DFT results

Crystal	Symmetry	System	experimental value	Theory	Result
trigonal KGeO$_6$I	P312, trigonal	uniaxial [1-100] strain of +1.2%	-	optB86b-vdW	atomic volume 14.9 Å^3/atom
triclinic CuAuCdGeS$_3$Te	P1, triclinic	at 4 GPa	-	r2SCAN	lowest ω$_{opt}$(Γ) (< 0 if imaginary) 38.34 cm⁻¹
orthorhombic Nb$_3$Al$_5$	Pmmm, orthorhombic	-	-	HSE03	calculated bandgap 0.00 eV
tetragonal ordered Mg$_{0.5}$Cd$_{0.5}$S	P4/mmm, tetragonal	-	-	LAK	atomic volume 19.8 Å^3/atom
rhombohedral RuGe	R-3m, rhombohedral	fixed PtGe cell	-	HSE06	near-Fermi-level density of states (DOS, window half-width ≈ 0.2 eV) 1.063 states/eV per atom; mean carrier speed at the Fermi energy 3.346 10⁵ m/s
rhombohedral perovskite potassium niobate	-	+0.5% equibiaxial strain in (10-10)	unstrained KNbO3 (Amm2): density = 4.64 g/cm³ (298 K)	r2SCAN	unit cell dimension c 7.017 Å; crystal density 4.571 g/cm³; mean nearest-neighbor separation 2.064 Å; d$_{min}$(O–first shell) 1.881 Å; maximum distance from O to its first-shell neighbors 2.175 Å; (10-10) out-of-plane strain -0.455 %
orthorhombic Rh$_5$Mg	Cmmm, orthorhombic	-	-	SCAN+rVV10	near-Fermi-level density of states (DOS, window half-width ≈ 0.2 eV) 1.141 states/eV per atom
monoclinic Nb$_2$Mo$_4$IrPt	Pm, monoclinic	-	-	r2SCAN	atomic volume 16.0 Å^3/atom